Computed values

Compound & Symmetry & Case & Method & Lattice constant a [Å] & Lattice constant c [Å] & Mean distance from the doped site to its 6 nearest neighbours [Å] & Change in volume per atom [%] \\
\hline
K2InBiCl6 & R3 & K-site Ba (Ba_K) (site 2 of 2), 1 out of 8 & DFT-r2SCAN & 7.688 & 20.26 & 3.084 & 1.537 \\